Calculated properties

Compound  Space group  System  Functional  Remark  Result
rhombohedral Ga2 In2 N3 Sb1  R3m  at 16 GPa  r²SCAN  doubtful: the cell may not be fully relaxed  average DOS within approximately ±0.2 eV of the Fermi level 0.250 states/eV per atom
tetragonal Au1 Hf1 Ni1 Ti1  P4mm  -  GGA-PBEsol  -  (ρλ)_avg over directions 12.68 10⁻¹⁶ Ω m²; ρ_0λ within the basal plane 11.07 10⁻¹⁶ Ω m²; out-of-plane (c-axis) ρλ product 17.87 10⁻¹⁶ Ω m²; ν_VRH 0.307; v_L (polycrystal) 4.442 km/s; transverse sound velocity v_t of the polycrystalline aggregate 2.345 km/s
rhombohedral B2 Ba1 Er1 O6  R-3  -  SevenNet-0 (machine-learned potential)  -  single-crystal elastic constant C44 18.79 GPa; ν_VRH 0.344; v_L (polycrystal) 4.434 km/s; transverse sound velocity v_t of the polycrystalline aggregate 2.165 km/s; Debye temperature from elastic constants 296.0 K
hexagonal Al1 Ca1 O1 P1  P63mc  -  PET-MAD-S 1.6+D3(BJ) (machine-learned potential)  -  bulk modulus 85 GPa
tetragonal Be1 S2 Zn1  P-4m2  +3% biaxial strain in the (001) plane  PBE0  -  computed VBM–CBM gap 4.85 eV
trigonal Ga1 In5 Sb6  P3m1  -  GGA-PBEsol  -  computed VBM–CBM gap 0.00 eV
Ga3AsBi2  I-4m2  on the lattice of Ga3AsSb2  HSE  -  computed VBM–CBM gap 0.00 eV
orthorhombic Cu1 La2 Ni2  Immm  -  GGA-PBEsol  -  cell volume per atom 18.8 A^3/atom
Sc6Ga2N  Fm-3m  -  GGA-PBEsol  -  lowest optical-branch frequency at the BZ center (negative for an imaginary mode) 84.72 cm-1; electron-phonon coupling strength λ 0.275; electronic mean free path ℓ at 300 K 4.907 nm
Te4AsP3Se2  Cm  -  HSE06+D3(BJ)  -  computed minimum direct energy gap 0.742 eV
LuInNb2O8  Cm  -  r²SCAN  without LO-TO splitting  highest Γ-point phonon frequency 879 cm-1
cubic Al1 Mg1 Rh1 Ti1  F-43m  -  PET-OMat-S+D3(BJ) (machine-learned potential)  without LO-TO splitting  highest Γ-point phonon frequency 371 cm-1
monoclinic Ag1 Nb2  C2/m  -  rev-vdW-DF2  -  computed VBM–CBM gap 0.00 eV
CsMg4PAs2  P4/mmm  -  GGA-PBEsol  -  cell volume per atom 25.7 A^3/atom
rhombohedral Ga2 Mg2 Sr1 Zn2  R-3m  -  PET-OMat-S (machine-learned potential)  without LO-TO splitting  highest Γ-point phonon frequency 235 cm-1
trigonal Hf4 S6 Se4 V1  P3m1  on the lattice of Hf4ZrS6Se4  r2SCAN+D3(BJ)-ATM  -  average DOS within approximately ±0.4 eV of the Fermi level 0.185 states/eV per atom; spin polarisation near the Fermi level 71.22 %; largest single-site spin moment (m_max) 1.459 μ_B